Calculations on Al2Ti [Cmmm] (0.2 at.% excess Ti, with the a axis shorter than b) with PBEsol + transition-state theory with r2SCAN vibrations (remark: the same calculation in r2SCAN missed its lab check on diffusion in compounds; a lower path may exist) yield a Arrhenius activation energy at 300 °C of the net-transport (not tracer) diffusivity of Ti (along b) of 3.01 eV, a log10 of the net-transport (not tracer) diffusivity of Ti in cm²/s at 100 °C (along b) of -44.3, a log10 of the net-transport (not tracer) diffusivity of Ti in cm²/s at 300 °C (along b) of -30.1 and a log10 of the net-transport (not tracer) diffusivity of Ti in cm²/s at 400 °C (along b) of -26.2.
With RPBE + transition-state theory with r2SCAN vibrations, we obtain for TiSi2 [Cmcm] (0.2 at.% excess Ti) (remark: the same calculation in r2SCAN missed its lab check on diffusion in compounds; leaves out a mechanism that could be faster; a lower path may exist) a Arrhenius activation energy at 300 °C of the net-transport (not tracer) diffusivity of Ti (along c) of 4.56 eV, a log10 of the net-transport (not tracer) diffusivity of Ti in cm²/s at 100 °C (along c) of -58.6, a log10 of the net-transport (not tracer) diffusivity of Ti in cm²/s at 300 °C (along c) of -37.2 and a log10 of the net-transport (not tracer) diffusivity of Ti in cm²/s at 400 °C (along c) of -31.2.